Calculations on Mg2GePBr3 in P4/mmm with DFT-LDA yield a density of 4.183 g/cm³, a mean distance to the nearest neighbour of 2.671 Å, a lattice constant a of 5.402 Å, a lattice constant c of 5.332 Å and a mean distance from the Ge site to its 6 nearest neighbours of 2.689 Å.

Calculations on In2Cu in R3m with DFT (PBE) yield a density of 7.541 g/cm³, a mean distance to the nearest neighbour of 2.765 Å, a lattice constant a of 3.376 Å, a lattice constant c of 19.62 Å and a mean distance from the Cu site to its 6 nearest neighbours of 2.766 Å.

Calculations on RbO in P-62m with DFT (PBEsol) yield a density of 4.090 g/cm³, a mean distance to the nearest neighbour of 2.136 Å, a lattice constant a of 7.334 Å, a lattice constant c of 5.307 Å and a mean distance from the Rb site to its 6 nearest neighbours of 2.851 Å. When RbO (orthorhombic, Immm) is measured, the density is 3.8 g/cm³ (298 K).

Calculations on MgLa4OS6 in P63mc with DFT (PBE) yield a density of 4.843 g/cm³, a mean distance to the nearest neighbour of 2.560 Å, a lattice constant a of 9.552 Å, a lattice constant c of 6.841 Å and a mean distance from the Mg site to its 3 nearest neighbours of 2.573 Å.

Calculations on ZrGe2SiSe8 in C2/m with DFT-LDA yield a density of 5.656 g/cm³, a mean distance to the nearest neighbour of 2.466 Å, a lattice constant a of 11.60 Å, a lattice constant b of 7.765 Å, a lattice constant c of 5.844 Å and a β of the conventional cell of 90.42 °.

With DFT (PBEsol), we obtain for AlNbO4 in P2/c a density of 5.082 g/cm³, a mean distance to the nearest neighbour of 1.893 Å, a lattice constant a of 4.539 Å, a lattice constant b of 5.443 Å, a lattice constant c of 4.866 Å and a β of the conventional cell of 91.79 °.

Calculations on InLu3N4 in Cmmm with DFT (PBEsol) yield a density of 11.13 g/cm³ and a mean distance to the nearest neighbour of 2.329 Å.

With DFT (PBEsol), we obtain for Ti5Si3 in P63/mcm a density of 4.460 g/cm³, a mean distance to the nearest neighbour of 2.545 Å, a lattice constant a of 7.406 Å, a lattice constant c of 5.073 Å and a mean distance from the Ti site to its first shell of neighbours of 2.874 Å. Experimentally, it has a density of 4.32 g/cm³ (pycnometry) and a = 7.465, c = 5.162 Å (Mn5Si3 type (D8_8), exact alloy composition not known).

Calculations on PdLiNaH4 in I-4m2 with DFT (PBE) yield a density of 2.868 g/cm³, a mean distance to the nearest neighbour of 1.860 Å, a lattice constant a of 5.117 Å, a lattice constant c of 6.208 Å and a mean distance from the Li site to its 8 nearest neighbours of 2.389 Å.

Calculations on fcc Pd with DFT (PBEsol) yield a density of 12.15 g/cm³, a mean distance to the nearest neighbour of 2.740 Å, a lattice constant a of 3.875 Å and a mean distance from the Pd site to its 12 nearest neighbours of 2.740 Å. Experimentally, it has a density of 12.02 g/cm³ (cubic, 293 K) and a = 3.89 Å (cubic).

With DFT (r2SCAN), we obtain for CuAlMo2Se8 in P2 a density of 6.178 g/cm³, a mean distance to the nearest neighbour of 2.447 Å, a lattice constant a of 5.555 Å, a lattice constant b of 7.211 Å, a lattice constant c of 6.140 Å and a β of the conventional cell of 92.52 °.

With DFT (PBEsol), we obtain for beta-SiC (-1.2% uniaxial strain along [001]) a density of 3.233 g/cm³, a mean distance to the nearest neighbour of 1.884 Å, a shortest distance from Si to its first shell of neighbours of 1.884 Å, a longest distance from Si to its first shell of neighbours of 1.884 Å and a mean transverse strain of 0.322 %. Experiment gives unstrained SiC (β (3C), F-43m) a density of 3.21 g/cm³ (293 K).

With DFT (PBEsol), we obtain for fluorite-type SiO2 in Fm-3m a density of 4.245 g/cm³, a mean distance to the nearest neighbour of 1.969 Å, a lattice constant a of 4.547 Å and a shortest distance from Si to another atom of 1.969 Å. In experiments on SiO2 (phase not stated), the density is 2.65 g/cm³ (crystalline).

Calculations on Hf3ZrO8 in C2/m with DFT (PBE) yield a density of 7.260 g/cm³, a mean distance to the nearest neighbour of 2.075 Å, a lattice constant a of 8.049 Å, a lattice constant b of 8.049 Å, a lattice constant c of 11.39 Å and a β of the conventional cell of 110.7 °.

With DFT (PBEsol), we obtain for CoAu2PtSi4 in Pm a density of 10.61 g/cm³, a mean distance to the nearest neighbour of 2.373 Å, a lattice constant a of 5.585 Å, a lattice constant b of 3.615 Å, a lattice constant c of 5.898 Å and a β of the conventional cell of 91.25 °.

Calculations on SrLi4Se2F2 in P4/mmm with PBE+D3(BJ) yield a density of 2.752 g/cm³, a mean distance to the nearest neighbour of 2.314 Å, a lattice constant a of 4.071 Å, a lattice constant c of 11.34 Å and a mean distance from the Li site to its 2 nearest neighbours of 2.094 Å.